## Cs2VF4 (space group I4/mmm), (100) surface, 4.2 Å film
HSE03 results
remark: not the ground state
electron affinity (EA): 0.81 eV

## Co₂Ni₅Pd (space group No. 160), (112̄0) surface plane, film thickness 5.0 Å
EAM (force field) results
surface energy per unit area: 1.97 J/m²

## γ-GaSe (space group R3m), Fe substituting for Se (site 2 of 2), 1 in 14
HSE06+D3(BJ) results
calculated ε(lowest unoccupied) − ε(highest occupied): 0.000 eV
net spin magnetization integrated over the cell: 4 μB
maximum spin magnetic moment on a single atom: 3.318 μB

## Br₂CY₂ (space group No. 166), freestanding sheet, 1 monolayer
DFT-LDA results
valence band maximum below the vacuum level: 5.89 eV

## Ta5B2Ge (space group Fmmm)
r2SCAN meta-GGA results
unit-cell edge length a: 8.834 Å
b: 8.837 Å
lattice parameter c: 11.61 Å

## Al₅RhRu₄, (110)-oriented film, approximately 9 Å thick, {310} in cubic notation, with indium replacing the outermost aluminum
HSE12s+SOC results
calculated band-gap energy: 0.00 eV

## Ca2Au6Sb (space group P-3m1)
r2SCAN meta-GGA results
unit-cell edge length a: 6.432 Å
lattice parameter c: 5.473 Å
calculated density: 11.72 g/cc
mean distance to the closest neighbouring atom: 2.853 Å
shortest interatomic contact: 2.766 Å

## Cd₂Mg₃S₈Zn₃ (space group No. 6), Sb incorporated on the Mg sublattice (SbMg) (site 3 of 3), 1-in-6 replacement
HSE06 hybrid DFT results
calculated largest energy gap near the Fermi level: 0.726 eV
calculated ε(lowest unoccupied) − ε(highest occupied): 0.457 eV
net spin magnetization integrated over the cell: 1 μB
maximum spin magnetic moment on a single atom: 0.290 μB

## BNi₆Sc₂ (space group No. 225), (111) surface plane, film thickness 13.0 Å
DFT-LDA results
remark: doubtful: it includes the strain energy of another functional's geometry
surface energy per unit area: 2.04 J/m²

## In2GaAl3P6 (space group C2), neutral P vacancy (next to 2 Al and 2 In), 36-atom cell, from the pure elements
DFT (PBEsol) results
E_f: 2.88 eV

## NSnTi₂ (space group No. 194), (112̄0) surface plane, film thickness 7.8 Å
DFT-LDA results
mean density of states in a window of roughly ±0.2 eV centred on EF: 0.628 states/eV per atom

## CuPt₂Sc₄Zn (space group No. 166)
HSE06 hybrid DFT results
calculated band-gap energy: 0.00 eV

## Ag₂Au₆Ge (space group No. 65)
r2SCAN meta-GGA results
remark: doubtful: the cell's symmetry or starting geometry may have kept it from a lower structure
mean density of states in a window of roughly ±0.4 eV centred on EF: 0.324 states/eV per atom

## S₂Se₂TaW (space group No. 8), freestanding sheet, 1 monolayer
HSE06+D3(BJ) results
remark: doubtful: it includes the strain energy of another functional's geometry
formation energy from the elements: -0.77 eV/atom

## Nb₂Si₂W (space group No. 127)
DFT (PBEsol) results
mean density of states in a window of roughly ±0.2 eV centred on EF: 0.556 states/eV per atom

## CuMoO₄-III (space group No. 2), Cl incorporated on the O sublattice (ClO) (next to 1 Cu and 2 Mo), 12.5% Cl-doped
SOGGA results
remark: not the ground state
net spin magnetization integrated over the cell: 1 μB
maximum spin magnetic moment on a single atom: 0.428 μB

## Pd₄Sb₄Zr₃ (space group No. 121), neutral vacancy on the Zr sublattice (VZr) (site 1 of 2), 33-atom cell, chemical potentials of the pure elements
PET-OMat-S (machine-learned potential) results
E_f: 3.00 eV

## Ga₃InS₂Se₂ (space group No. 164), neutral vacancy on the In sublattice (VIn), 48-atom cell, chemical potentials of the pure elements
rev-vdW-DF2 results
remark: doubtful: it includes the strain energy of another functional's geometry
E_f: 2.49 eV

## Ta2WS5Se (space group Cm), Te substituting for S (site 3 of 3), 1 in 20
SevenNet-l3i5 (machine-learned potential) results
remark: doubtful: it includes the strain energy of another functional's geometry
energy of substitution: 1.10 eV

## K3ZrNb2O9 (space group P-3m1), neutral Zr interstitial, 30-atom cell, from the pure elements
MACE-MPA-0 (machine-learned potential) results
E_f: -3.39 eV

## CuF₄Sr (space group No. 140), Cl incorporated on the F sublattice (ClF), 1-in-16 replacement
r2SCAN meta-GGA results
net spin magnetization integrated over the cell: 4 μB
maximum spin magnetic moment on a single atom: 0.785 μB

## ZrPt4Pd (space group Cmcm), (010) surface, 5.9 Å film
r2SCAN meta-GGA results
calculated band-gap energy: 0.00 eV

## AlCZr₂ (space group No. 166), neutral vacancy on the Zr sublattice (VZr), periodic cell with 28 atoms
HSE06 hybrid DFT results
mean density of states in a window of roughly ±0.4 eV centred on EF: 0.386 states/eV per atom

## HgLi₂Se₄Si (space group No. 121), neutral vacancy on the Se sublattice (VSe), 32-atom cell, chemical potentials of the pure elements
r2SCAN meta-GGA results
E_f: 2.65 eV

## CdPb₂SeTe₂ (space group No. 156)
HSE06 hybrid DFT results
calculated smallest direct gap: 1.208 eV
hole effective mass (harmonic mean over directions): 0.538 m₀

## Hf2TiIrO8, (010) film, about 10 Å thick ({110} on the underlying tetragonal axes)
DFT (PBEsol) results
magnetic moment: 0.08 μB per atom

## NbPt₂ (space group No. 139)
HSE06 hybrid DFT results
calculated band-gap energy: 0.00 eV

## ordered Cd₀.₃₇₅Zn₀.₆₂₅Te (space group No. 25)
r2SCAN meta-GGA results
calculated largest energy gap near the Fermi level: 1.421 eV
calculated ε(lowest unoccupied) − ε(highest occupied): 1.421 eV

## HfSe₂ (space group No. 12)
HSE06+D3(BJ) results
hole effective mass (harmonic mean over directions): 0.412 m₀

## AlRu₃Ta₂ (space group No. 123), (101) surface plane, film thickness 5.9 Å
r2SCAN meta-GGA results
surface energy per unit area: 3.08 J/m²

## NiAs-type CoSb, (112̄0) surface plane, film thickness 5.7 Å
SevenNet-0 (machine-learned potential) results
surface energy per unit area: 1.25 J/m²

## Zr3In2Al (space group P4/mmm), Zn substituting for Al, 1 in 4
r2SCAN meta-GGA results
energy of substitution: 0.48 eV